When the Sr-Ag-Ga-Zn compound SrAg2GaZn (Imm2) is calculated with DFT (PBEsol), the heat of formation is -0.24 eV/atom.
When Ge2Si4Ta3 (C222) is calculated with LAK (remark: doubtful: it includes the strain energy of another functional's geometry), the heat of formation is -0.25 eV/atom.
We ran DFT (LDA) on mercury zinc sulfide (HgZn3S4) (P-4m2) and found that its heat of formation is -0.74 eV/atom.
We ran DFT (LDA) on barium indium oxide (Ba3InO) (Pm-3m) and found that its heat of formation is -1.37 eV/atom.
When cesium silver bromide (Cs3AgBr4) (Pm-3m) is calculated with DFT (r2SCAN), the heat of formation is -1.55 eV/atom.
When PoSe2 (C2/m) is calculated with r²SCAN+D3(BJ), the heat of formation is -0.06 eV/atom.
When sodium lithium barium phosphide (Na2Li2BaP2) (R-3m) is calculated with DFT (LDA) (remark: doubtful: it includes the strain energy of another functional's geometry), the heat of formation is -0.70 eV/atom.
We ran optB88-vdW on tantalum molybdenum nitride (TaMoN) (P4/nmm) and found that its heat of formation is -0.89 eV/atom.
When Sc2Co3Ir3B4 (Cmmm) is calculated with LAK (remark: doubtful: it includes the strain energy of another functional's geometry), the heat of formation is -0.48 eV/atom.
We ran DFT (r2SCAN) on AsBr2I3Sn4 (C2/m) and found that its heat of formation is -0.56 eV/atom.
When sodium lithium zirconium oxide (Na2Li2ZrO4) (C2/m) is calculated with DFT (PBEsol), the heat of formation is -2.37 eV/atom.
When Hf3GaN2 (Immm) is calculated with DFT (r2SCAN), the heat of formation is -1.11 eV/atom.
We ran hybrid DFT (HSE06) on Ag2HgSiSe2Te2 (Fmm2) (remark: doubtful: it includes the strain energy of another functional's geometry) and found that its heat of formation is -0.27 eV/atom.
When CGe2Si5 (P3m1) is calculated with DFT (PBEsol), the heat of formation is 0.30 eV/atom.
When vanadium tungsten nitride (VWN) (P31m) is calculated with DFT (r2SCAN), the heat of formation is -0.62 eV/atom.
We ran MS0 on the Ti-Ru-Ag compound Ti4Ru3Ag (Pmmm) (remark: doubtful: it includes the strain energy of another functional's geometry) and found that its heat of formation is -0.59 eV/atom.
We ran DFT (PBEsol) on the Ni-Mg-In compound Ni4Mg3In5 (P-43m) and found that its heat of formation is -0.11 eV/atom.
We ran OFR2 on AlHfZn (I4mm) and found that its heat of formation is -0.23 eV/atom.
We ran PBEsol+D3 on As4BeCaSi2 (I-4) and found that its heat of formation is -0.18 eV/atom.
We ran r²SCAN+SOC on the Sr-Ca-Au-Ag compound SrCaAuAg (Amm2) and found that its heat of formation is -0.57 eV/atom.
We ran DFT (PBEsol) on Pt2Mo-type MoNi2 (Immm) and found that its heat of formation is -0.11 eV/atom.
We ran PET-OMat-S (machine-learned potential) on the Cr-Ni compound Cr2Ni (Fd-3m) and found that its heat of formation is 0.26 eV/atom.
When AsBi2GaIn2 (Cm) is calculated with DFT (PBEsol), the heat of formation is 0.03 eV/atom.
We ran LAK on hafnium palladium copper silicide (HfPdCuSi2) (I-4m2) and found that its heat of formation is -0.49 eV/atom.
We ran BEEF-vdW on InSb3Se3Te3 (Pm) and found that its heat of formation is -0.22 eV/atom.
When sodium silver platinum chloride (NaAgPtCl6) (P312) is calculated with DFT (r2SCAN), the heat of formation is -0.96 eV/atom.
When Nb2TaMo (C2/m) is calculated with hybrid DFT (HSE06), the heat of formation is -0.04 eV/atom.
We ran r²SCAN+D3(BJ)-ATM+SOC on Sc2ZnAl3 (P63/mmc) and found that its heat of formation is -0.51 eV/atom.
We ran SevenNet-l3i5 (machine-learned potential) on S5SeTaV2 (P3m1) (remark: doubtful: it includes the strain energy of another functional's geometry) and found that its heat of formation is -0.88 eV/atom.
We ran vdW-DF-cx on InGa2AlAs4 (I-4) and found that its heat of formation is -0.33 eV/atom.
We ran MACE-MPA-0 (machine-learned potential) on niobium rhodium tin antimonide (Nb4Rh4Sn3Sb) (P-43m) and found that its heat of formation is -0.44 eV/atom.
We ran DFT (PBEsol) on BrCl7Sr4 (Pm) and found that its heat of formation is -2.52 eV/atom.